compound  symmetry  case  theory  remark  result
a-InGaZnO4 at a low density of 5.53 g/cm³  -  Zn atom (bonded to 4 O; 2.83 Å from the defect) at an O vacancy (charge +2; the missing O was bonded to 1 In, 1 Ga and 2 Zn; nearest metals Ga at 2.4 Å, In at 2.5 Å, Zn at 2.5 Å, Zn at 2.8 Å and Ga at 3.2 Å)  r²SCAN  not checked against measurements; a learned potential made the glass; without the cell's charged background, about 0.2 eV higher per unit of positive charge; with the core hole its sign may differ  Zn 1s XPS binding energy shift (initial-state approximation) referenced to the mean of all Zn sites in the defect-free film 0.33 eV; defect-induced initial-state shift in the Zn 1s binding energy of the same atom 0.31 eV
reaction H2* + Cl* → HCl* + H* on Mo/N-terminated β-Mo2N(001)  -  -  harmonic transition-state theory on optB88-vdW//rev-vdW-DF2  the same calculation in rev-vdW-DF2 missed its lab check on barriers  log10(kf/s⁻¹) at 200 °C, per site at unit coverages -3.3; log10(kf/s⁻¹) at 300 °C, per site at unit coverages -0.3; log10(kf/s⁻¹) at 400 °C, per site at unit coverages 1.9; log10(k_rev/s⁻¹) at 300 °C, per site at unit coverages 12.6
reaction Ir(acac) + CH3CH2I → Ir(C2H5)(acac)I in the gas phase  -  acac: acetylacetonate  PW6B95-D3(BJ)//ωB97X-D3(BJ)  the same calculation in ωB97M-V missed its lab check on transition metals' reaction enthalpies  enthalpy change from reactants to products at 298 K -345.1 kJ/mol
amorphous HfO2 with 6.7 OH/nm²  -  inhibitor layer of methoxytrimethylsilane (bound by SiMe3(OMe) + H* → SiC3H9* + CH4O), cell footprint 1.19 nm²  rev-vdW-DF2//r²SCAN+rVV10  r2SCAN+rVV10 missed its lab check on layers' densities and losses; one patch of a glass that a learned potential made  saturation density of molecules, until sites are exhausted or further molecules bind over 0.5 eV more weakly than the first 2.5 molecules per nm²
interstitial O2 in a-InGaZnO with In:Ga:Zn = 2:3:1  -  cavity-adjacent position occupied in the 0 charge state by spin-triplet O2, both O atoms uncoordinated by metal  HSE06 (relaxed in HSE06)  a learned potential made the glass; not checked against measurements, and a related check on crystals missed; one site in one model; includes a lasting rearrangement of the glass  effective Hubbard correlation energy U of the defect -0.08 eV
reaction HfH4(g) + e⁻ → HfH3(g) + H⁻(g)  -  -  CCSD(T)//ωB97X-D3(BJ)  not checked against measurements  Eth (thermochemical, 0 K) 2.66 eV
gas-phase dissociative electron attachment e⁻ + ScCl2(NHMe) → ScCl2 + NHMe⁻  -  -  ωB97M-V//ωB97X-D3(BJ)  not checked against measurements; unsure, as CCSD(T) disagrees  Eth (thermochemical, 0 K) 3.65 eV
sublimation Rh2(C8H10F3N2)4(s) → Rh2(C8H10F3N2)4(g) (C8H10F3N2 has SMILES CC(C)(C)c1cc(C(F)(F)F)[n-]n1)  -  molecular solid, space group I41/a, 2 f.u. per primitive cell, ordered approximation to the disordered crystal  r²SCAN-D4//rev-vdW-DF2  the same calculation in rev-vdW-DF2 missed its lab check on differences between like compounds  sublimation energy excluding zero-point and thermal contributions 165.9 kJ/mol; ΔH_subl at 298 K (est., static energy less 2RT) 160.9 kJ/mol; D4 dispersion contribution to the static sublimation energy 117.2 kJ/mol
gaseous GaH2⁻  -  singlet, anion of: gallium dihydride  ωB97X-D3(BJ)  -  harmonic frequency ω_1 (of 3 modes, lowest first) 795 1/cm; harmonic frequency ω_2 (of 3 modes, lowest first) 1401 1/cm; harmonic frequency ω_3 (of 3 modes, lowest first) 1412 1/cm
one Ti atom on a substrate-free 1H-NbS2 single layer with an isolated S vacancy in the upper atomic plane of S  -  -  RPBE on rev-vdW-DF2 geometries  not checked against measurements  crossing barrier from the upper face to the lower face, with the landed adatom as initial state 1.25 eV; permeation barrier through the sheet from the lower side, relative to the adsorption site where the atom lands 1.81 eV
clean (110) facet of W  -  bis(ethylbenzene)molybdenum adsorbed, 1.13 nm² supercell, gas pressure 10 Pa  transition-state theory on rev-vdW-DF2//r²SCAN+rVV10  this method missed its lab check on desorption; a lower, reacted state exists; a structure isn't fully relaxed; crowded by its periodic images; the adsorbed molecule has a nearly broken bond  log10 of the equilibrium fractional coverage of the molecular (non-dissociated) precursor state at 250 °C, ignoring its reactions 0.0
the aqueous cleavage of the Ta-N bond of TaO(OH)2-NHTaO(OH)2 (a cluster model of the oxidised surface of a nitride of Ta) by H3PO4  -  3 further explicit waters, etchant at 1 mol/L, a path on which the metal first binds the new group  ωB97M-V/SMD//B3LYP-D4  this method missed its lab check; includes the metal's uptake of water; the metal may hold too few waters; forms with a further bridge, which can be much lower, were left out  electronic complexation energy (reactant complex minus separated reactants) -191.9 kJ/mol; electronic energy of TS1 (Ta–O bond formation) relative to the isolated reactants -170.2 kJ/mol; ΔEel of the intermediate vs. separated reactants (scissile bond intact, new non-aqua ligand on the metal) -211.6 kJ/mol; electronic energy ΔE of the second TS (rupture of the Ta–N bond) measured from the separated reactants -166.2 kJ/mol; E_elec(PC) rel. to isolated reactants -246.2 kJ/mol
process InH2(PH3)(g) + e⁻ → InH(PH3)(g) + H⁺(g) + 2e⁻  -  -  ωB97M-V//ωB97X-D3(BJ)  not checked against measurements  Eth (thermochemical, 0 K) 15.04 eV
short-circuited Co(0001)/wurtzite AlN(0001)/Co(0001) capacitor  -  8 cation planes thick, hcp Co strained to fit the film, abrupt single-domain model  r²SCAN+rVV10  not checked against measurements  average out-of-plane polar displacement of cations relative to anions in the bulk 0.59 Å
NiAl (nickel monoaluminide)  Pm-3m, cubic  free-standing (110) nanofilm (thickness 0.2 nm), 1 ML, T = 300 K, I ∥ [1-10]  r²SCAN  not checked against measurements  ballistic conductance per unit width for a Fermi level shift of -0.2 eV 3.49 G₀/nm; ballistic conductance per unit width for a Fermi level shift of -0.1 eV 4.14 G₀/nm; ballistic conductance per unit width for a Fermi level shift of +0.1 eV 4.29 G₀/nm; ballistic conductance per unit width for a Fermi level shift of +0.2 eV 4.43 G₀/nm
C2H2 on the N/Ti-terminated (100) surface of TiN  -  -  r²SCAN+rVV10//rev-vdW-DF2  the same calculation in rev-vdW-DF2 missed its lab check  adsorption energy E_ads (negative = bound) -0.87 eV; formation energy w.r.t. CH4(g) + H2(g) 4.04 eV
Ni_2 on low-temperature (α) cristobalite SiO2(101), 4.9 F·nm⁻²  -  -  r²SCAN+rVV10  this method missed its lab check; reactions weren't searched for, so a lower one may exist  relative energy of the surface-bond-cleaving geometry versus the lowest-lying intact geometry -0.28 eV
Ti on Ta's site in amorphous TaN  -  mean over sites  r²SCAN  not checked against measurements; a learned potential made the glass  E_sub (vs. bulk Ti and bulk Ta) -1.19 eV
β-ZrF4 (-111) surface  -  reaction Zr* + NH3(g) → Zr(NH3)* at a top Zr atom (originally bonded to 6 F), simulation cell with a 1.80 nm² cross-section parallel to the surface  r²SCAN+rVV10  not checked against measurements; a state may be metastable  energy change on ligand uptake -1.26 eV
gaseous InFCl  -  name: chlorofluoroindium  ωB97X-D3(BJ)  -  harmonic frequency ω_1 (of 3 modes, lowest first) 109 1/cm; harmonic frequency ω_2 (of 3 modes, lowest first) 355 1/cm; harmonic frequency ω_3 (of 3 modes, lowest first) 572 1/cm
amorphous Al2O3 with 7.2 OH/nm²  -  WCl5 adsorbed on a full inhibitor layer of aniline (bound by aniline + OH* → C6H6N* + H2O; 4.5 per nm²), 1.11 nm² supercell, gas pressure 10 Pa  transition-state theory on optB88-vdW//r²SCAN+rVV10  not checked against measurements; one patch of a glass that a learned potential made; the slab has a lower form; with estimated vibrations  log10 of the equilibrium fractional coverage of the molecular (non-dissociated) precursor state at 400 °C, ignoring its reactions -9.3
adlayer of atomic Sc on Sc/Si-terminated ScSi(010) (axes c < a < b)  -  1.16 nm² of surface per periodic cell  RPBE//rev-vdW-DF2  not checked against measurements; lies above a mixture of thinner and denser layers in rev-vdW-DF2  average formation energy per adsorbed species at 3.4 per square nanometre, referred to solid scandium 0.66 eV; average formation energy per adsorbed species at 8.6 per square nanometre, referred to solid scandium 0.25 eV
In0.5Ga0.5As coherently grown on (001)-oriented InP  -  P atom (bonded to 4 In at 2.55 to 2.56 Å; 8.2 Å into the InP from the interface) in a stack  HSE06  one small model of the interface; the alloy is an ordered stand-in  q_IAO(P) in the ground state -0.32 e
oxygen-deficient Mg-doped rutile TiO2 (1 Ti-site Mg and 1 O vacancy in 8 f.u.)  -  lowest-energy config. found, (101) film strained to match MoO2, s.g. P1, ideal rutile axes, monodomain, 0 K, const. strain  r²SCAN+rVV10 with PBEsol's Born charges and ε∞  this method missed its lab check; for one orientation of the dopants; the cell is polar, so this may be a frozen ferroelectric's response; undoped rutile TiO2 comes out much too soft  average static dielectric constant 93.7; out-of-plane ε(0) 78.5; static k-value in the a direction 83.3; zero-frequency dielectric constant for E ∥ b 70.5; static k value in the c direction 127
one Pd atom on free-standing graphene bearing a double vacancy with 4 rim substitutions alternating between N and O  -  -  rev-vdW-DF2 on r²SCAN+rVV10 geometries  the same calculation in r2SCAN+rVV10 missed its lab check; may not be converged  energy of the transition state for crossing the sheet, with the free atom as zero -1.17 eV; energy difference between the penetration transition state and an adatom on the pristine sheet, positive if the transition state is higher 0.13 eV
Ge (germanium)  P6_3/mmc, hexagonal  extrinsic (extra-plane) stacking fault on (0001)  PBEsol on r²SCAN geometries  not checked against measurements  fault energy per unit area -114 mJ/m²
gaseous RhF2  -  name: rhodium difluoride  binary-encounter-Bethe (BEB) theory on Hartree-Fock orbitals with an ωB97M-V threshold  not checked against measurements; Hartree-Fock's electronic state may differ from DFT's  kiz (Maxwellian, Te = 2 eV) 3.6e-17 m³/s; kiz (Maxwellian, Te = 3 eV) 4.4e-16 m³/s; kiz (Maxwellian, Te = 5 eV) 4.2e-15 m³/s; kiz (Maxwellian, Te = 10 eV) 2.9e-14 m³/s
the gas-phase ion-pair formation e⁻ + C2HF5 → CF3⁻ + CHF2⁺ + e⁻  -  parent molecule: pentafluoroethane  B2GP-PLYP-D3(BJ)//ωB97X-D3(BJ)  not checked against measurements  Eth (thermochemical, 0 K) 10.99 eV
polar orthorhombic (Pca21) HfO2 with Y on 3.12% of the cation sites and Nb on 3.12% of the cation sites  -  stress-free, one quasi-random Hf30YNbO64 cell, single domain, axis 1 the long one and 3 along the polarization as counted from fluorite  LDA  not checked against measurements  e33 -1.49 C/m2; e31 -1.34 C/m2; e32 -1.38 C/m2; e15 -0.17 C/m2; e24 0.73 C/m2
AlSb (aluminum antimonide)  -  nickel substitutional on aluminum, Δμi = 0 for all elements, relative to the elemental phases  rev-vdW-DF2 with HSE06 band edges  not checked against measurements  formation energy with the Fermi level at midgap 1.53 eV; defect charge state q (EF at midgap) -1 e
Ta(HF)NF* → TaNF* + HF* on the N-terminated ε-TaN(10-11) surface  -  -  rev-vdW-DF2  freeing the products takes more than this barrier; a reactant or product has no intact minimum  Ta-F separation at the saddle point for the dissociating bond 3.18 Å; absolute value of the transition-state imaginary frequency, frozen slab 35 1/cm; net atomic Bader charges summed over the adsorbate in the transition state 0.03 e; ZPE correction to the forward barrier 0.06 eV
CH3NHCH2/CoSi2(111) (Si-terminated)  -  -  RPBE//rev-vdW-DF2  the same calculation in rev-vdW-DF2 missed its lab check  ΔE_form with CH4, NH3 and H2 gases as the energy reference 2.51 eV